Compound  Symmetry  System  Theory  Remark  Result
the aqueous cleavage of the Si-O bond of SiH3-OH by water  -  3 further explicit waters, in pure water, an alternative to the lowest path found, direct path with no adduct  PBE0-D3(BJ)/SMD//B3LYP-D4  this method missed its lab check  free energy of activation ΔG_act (25 °C, max. rise from reactants or any prior minimum) 85.0 kJ mol⁻¹
bare ruthenium (0001) substrate  -  band of the Ti-Cl stretch of Cl bonded to Ti (one mode per cell) at the reacting site before the step TiCl3* → TiCl2* + Cl* (earlier: TiCl4 dissociates at its bond to Cl), slab model with a cell area of 1.0 nm²  PBEsol  not checked against measurements  IR intensity per cell with the field normal to the surface 33 km/mol
Mg3CdTe4  No. 215  P_Cd defect, ordered phase of the alloy  DD-RSH-CAM  spin-orbit coupling matters here, and is left out  double donor level (+/2+) above Ev 0.52 eV; double donor level (+/2+) below Ec 2.83 eV; double acceptor level (2-/-) above Ev 2.43 eV; double acceptor level (2-/-) below Ec 0.93 eV; triple acceptor level (3-/2-) above Ev 2.89 eV; triple acceptor level (3-/2-) below Ec 0.47 eV
B3 aluminum antimonide  -  Nb_Al defect  r2SCAN+rVV10  the spin is unsure  m_loc(Nb), q = -1, PAW-sphere projection 1.72 μ_B; m_loc(Nb), q = -2, PAW-sphere projection 1.16 μ_B
one Cd atom on substrate-free monolayer 1H-TaS2 with an isolated O_S point defect in the top S sublayer  -  adsorption geometry, approach from the underside  rev-vdW-DF2  the same calculation in r2SCAN+rVV10 missed its lab check  signed height from the midplane of the layer, positive above -3.56 angstrom
amorphous InGaZnO4 with 6.9 OH/nm²  -  band of the Ga-O stretch of OH bonded to Ga (2 modes per cell) at the reacting site after the step O-GaMe2* + H2O → O-GaMe(OH)* + CH4 (earlier: GaMe3 binds at O-H and loses Me as CH4), slab model with a cell area of 1.2 nm²  rev-vdW-DF2  such values missed their lab check in r2SCAN+rVV10; one small patch, and a learned potential made the glass; the product may have lower forms  intensity-weighted average harmonic wavenumber 596 cm⁻¹
[WO3(C2H4NO2)(C2H5NO2)]⁻(aq)  -  octahedral, singlet, ligand bound by 1 amine N and 2 carboxyl O, protonated at amine N; ligand, in any protonation state: glycinate  B3LYP-D4/C-PCM with 12 explicit outer waters  -  mean tungsten–carboxyl oxygen bond length 2.198 angstrom; avg. d(W–N_amine) 2.305 angstrom; average tungsten–oxo bond length 1.780 angstrom; number of hydrogen bonds accepted from the solute by outer-shell water molecules 3; number of hydrogen bonds donated to the solute by outer-shell water molecules 9
Ir(CH2CHCH2)3* → Ir(CH2CHCH2)2(CH2CCH2)* + H* on Ir(111) already carrying 5.0 × 10¹⁴ CH3C/cm²  -  periodic surface cell of 1.61 square nanometres  r2SCAN+rVV10//rev-vdW-DF2  the same calculation in rev-vdW-DF2 missed its lab check on clean surfaces' barriers; the barrier may be too low, as DFT didn't follow the whole path  forward barrier Ea,fwd, referenced to the adsorbed reactant 0.36 eV; Ea of the reverse step, with the products adsorbed apart as the reference 2.68 eV
rutile tin dioxide  -  Zn_Sn defect, charge 0, spin 1, about C2v symmetry, nucleus: Sn with 6 O at 1.99 to 2.16 Å, 2.16 Å from the atom with the most spin, mean of 2 alike  HSE06  a lower, rearranged state exists  net unpaired spin inside the atomic Voronoi polyhedron -0.006 electrons; s contribution to the site's PAW-sphere spin magnetisation -0.003 electrons; local p-channel spin population (PAW-sphere projection) -0.007 electrons; atomic d spin population ρd (PAW sphere) -0.002 electrons; f component of the site's PAW-sphere spin magnetisation 0.001 electrons
wurtzite-phase ZnO in which selenium occupies 2.08% of the anion positions  -  zero stress, Zn48O47Se supercell, homogeneous polarization switching via the layered hexagonal phase  r2SCAN  not checked against measurements  polarization reversal barrier 129.5 meV per formula unit; E_reversed − E_initial (dopants fixed in place) 0.0 meV per formula unit; Ps along c (ΔP/2) 84.1 μC cm⁻²
(110)-oriented molybdenum with 7.2 × 10¹⁴ chlorine atoms/cm² added to its bare surface  -  recoil ejection of MoCl from the surface, whole MoCl group kicked away from the surface along its normal, ligands shared with neighbours included, 10 Mo-Mo, 1 Mo-Cl and 2 Cl-Mo surface bonds, Mo 1.90 Å below the topmost atom, 0.84 nm² slab cell at 0 K  r2SCAN molecular dynamics  not checked against measurements  residual outward E_trans of escaped MoCl (est., E_recoil = 10.42 eV) 0.14 eV; residual outward E_trans of escaped MoCl (est., E_recoil = 10.99 eV) 0.64 eV; residual outward E_trans of escaped MoCl (est., E_recoil = 11.72 eV) 1.35 eV
clean hexagonal La2O3(0001)  -  C atom (in C3H9Si; bonded to 3 H and Si; one of 3 alike) of reacted SiHMe3 (split into C3H9Si (on O) and H (on La)), adsorbed at an areal density of 0.83/nm²  HSE06 ΔSCF on r2SCAN+rVV10 geometries  not checked against measurements; other products may be lower; a little less sure, as it converged slowly  core-level C 1s binding-energy shift (relative to C bonded to 3 H and Si in gaseous SiHMe3) -0.96 eV